DFT results

- hexagonal MnNiGe (P63/mmc), -3% biaxial strain in the (0001) plane: PBE net magnetization 0.89 μ_B/atom
- NbO6VW (Cm, #8): revPBE net magnetization 0.25 μ_B/atom
- Cl6Cs2Ru (Fm-3m, #225), ε = +1.5% along [001], all other strain components zero: PBEsol net magnetization 0.22 μ_B/atom
- Al2Gd3P6Sb3 (I-43m, #217): PBE+U net magnetization 1.62 μ_B/atom